First-principles data

Calculations on the etch step (*O)SiF3 + ClF3(g) → *OClF2 + SiF4(g) (ClF3 breaking the last Si-O back bond; once the site has reacted with 1 HF) on a-SiO2 surface at a coverage of 4.1 F nm⁻² (at the Si atom initially coordinated to three F at 1.56, 1.57 and 1.57 Å and one O at 1.61 Å, breaking the 1.61 Å bond, 1.45 nm² supercell) with rev-vdW-DF2//r2SCAN+rVV10 (remark: not checked against measurements; a better way to the gas may need less; one patch of a glass that a learned potential made; one site of one small amorphous model; other bonds change too; the surface is metastable, as it has a lower form) yield a desorption energy of the gaseous product of 0.31 eV.